Computed values

Formula, Symmetry, Functional, B_0 [GPa]
NbVS4, No. 51, r2SCAN+rVV10, 50
Co7Rh, No. 225, r2SCAN meta-GGA, 205
Pt8ReO4(PO4)(SO4)6, P2, r2SCAN meta-GGA, 33
PbSnSe3, P21/m, r2SCAN+rVV10, 20
Sc2BiTe, No. 194, r2SCAN meta-GGA, 63
ErCrCoSi2, No. 67, r2SCAN meta-GGA, 120
TiSi, No. 141, r2SCAN meta-GGA, 155
FePd7, No. 139, r2SCAN meta-GGA, 185